{"compound": "rhombohedral Ga₅In₂P₃Sb₄", "space_group": "R3m", "method": "r²SCAN+D4+SOC", "remark": "doubtful: it includes the strain energy of another functional's geometry", "formation energy per atom [eV atom⁻¹]": -0.3}
{"compound": "rhombohedral NaSbSe₂", "space_group": "R3m", "method": "PBEsol", "formation energy per atom [eV atom⁻¹]": -0.6}
{"compound": "rhombohedral AgCu₃LuMg", "space_group": "R3m", "method": "r2SCAN", "formation energy per atom [eV atom⁻¹]": -0.2}
{"compound": "hexagonal Sn₂Al₃RhSc₃", "space_group": "P6̄2m", "method": "PBEsol", "formation energy per atom [eV atom⁻¹]": -0.7}
{"compound": "cubic AuLaNaAs", "space_group": "F4̄3m", "method": "PET-OMat-S (machine-learned potential)", "formation energy per atom [eV atom⁻¹]": -0.8}
{"compound": "cubic ordered Si₀.₇₅Ge₀.₂₅C", "space_group": "P4̄3m", "method": "PET-OMAD-S (machine-learned potential)", "formation energy per atom [eV atom⁻¹]": -0.1}
{"compound": "rhombohedral Sc₂BiLaO₆", "space_group": "R3", "method": "r²SCAN+D3(BJ)-ATM", "formation energy per atom [eV atom⁻¹]": -3.2}
{"compound": "orthorhombic V₂HfTaN₄", "space_group": "Pmm2", "method": "optPBE-vdW", "formation energy per atom [eV atom⁻¹]": -1.3}
{"compound": "LiAlS2", "space_group": "I-42d", "method": "PET-OMAD-S (machine-learned potential)", "formation energy per atom [eV atom⁻¹]": -1.3}
{"compound": "orthorhombic ZnPt₂La₂", "space_group": "Immm", "method": "PBEsol", "formation energy per atom [eV atom⁻¹]": -0.9}
{"compound": "tetragonal Zn₂PdNiAs₂", "space_group": "P4̄m2", "method": "HSE06", "formation energy per atom [eV atom⁻¹]": -0.4}
{"compound": "orthorhombic cesium lead bromide", "method": "r2SCAN", "formation energy per atom [eV atom⁻¹]": -1.6}
{"compound": "L12 Ti3Al", "space_group": "Pm-3m", "method": "TM", "remark": "doubtful: it includes the strain energy of another functional's geometry", "formation energy per atom [eV atom⁻¹]": -0.3, "expt.": "Ti3Al (P63/mmc): formation enthalpy -101.2 kJ/mol (from fcc Al and alpha-Ti)"}
{"compound": "In2AlAs2N", "space_group": "Imm2", "method": "r²SCAN+D4", "remark": "doubtful: it includes the strain energy of another functional's geometry", "formation energy per atom [eV atom⁻¹]": -0.3}
{"compound": "monoclinic VNbMgO₂F₈", "space_group": "Cm", "method": "r²SCAN+rVV10", "formation energy per atom [eV atom⁻¹]": -3.2}
{"compound": "monoclinic ScSb₃Se₄Te₂", "space_group": "Pm", "method": "rev-vdW-DF2", "formation energy per atom [eV atom⁻¹]": -0.5}
{"compound": "orthorhombic Ga₅N₂As₃", "space_group": "Imm2", "method": "r²SCAN+SOC", "remark": "doubtful: it includes the strain energy of another functional's geometry", "formation energy per atom [eV atom⁻¹]": -0.3}
{"compound": "triclinic ordered KI₀.₂₅Cl₁.₇₅", "space_group": "P1", "method": "PBEsol", "formation energy per atom [eV atom⁻¹]": -1.3}
{"compound": "WSSe", "space_group": "P3m1", "method": "r2SCAN", "remark": "doubtful: it includes the strain energy of another functional's geometry", "formation energy per atom [eV atom⁻¹]": -0.8}
{"compound": "tetragonal AlMgBa₄", "space_group": "P4/mmm", "method": "PBEsol", "formation energy per atom [eV atom⁻¹]": -0.1}
{"compound": "tetragonal Ga₃La₂Ca", "space_group": "P4/mmm", "method": "BLYP", "formation energy per atom [eV atom⁻¹]": -0.5}
{"compound": "L21 Ni₂SnMg", "method": "r2SCAN", "formation energy per atom [eV atom⁻¹]": -0.2}
{"compound": "orthorhombic FeSn₂ (iron distannide)", "space_group": "Fmmm", "method": "HSE06", "formation energy per atom [eV atom⁻¹]": 0.1}
{"compound": "La2CuAuZn4Sn2", "space_group": "Amm2", "method": "r2SCAN", "formation energy per atom [eV atom⁻¹]": -0.5}
{"compound": "Ga4InAs5", "space_group": "I-4m2", "method": "PBEsol", "formation energy per atom [eV atom⁻¹]": -0.3}
{"compound": "Ba2TiSnSe6", "space_group": "Fm-3m", "method": "LDA", "formation energy per atom [eV atom⁻¹]": -1.1}
{"compound": "hexagonal Cr₃N", "space_group": "P6₃22", "method": "HSE06", "formation energy per atom [eV atom⁻¹]": 0.6}
{"compound": "tetragonal InPd₇", "space_group": "I4/mmm", "method": "rev-vdW-DF2", "remark": "doubtful: it includes the strain energy of another functional's geometry", "formation energy per atom [eV atom⁻¹]": -0.2}
{"compound": "trigonal PbSn₂Si", "space_group": "P3m1", "method": "r2SCAN", "formation energy per atom [eV atom⁻¹]": 0.2}
{"compound": "ScGe2SbSe2S3", "space_group": "Cm", "method": "LDA", "remark": "doubtful: it includes the strain energy of another functional's geometry", "formation energy per atom [eV atom⁻¹]": -0.7}
{"compound": "wurtzite zinc telluride", "space_group": "P6₃mc", "method": "RPA@r²SCAN", "formation energy per atom [eV atom⁻¹]": -0.6, "expt.": "ZnTe (zincblende (B3), F-43m): formation enthalpy -120 kJ/mol, or -0.624 eV/atom (298 K)"}
{"compound": "monoclinic SrS₃ (strontium trisulfide)", "space_group": "Pc", "method": "r2SCAN", "formation energy per atom [eV atom⁻¹]": -1.2}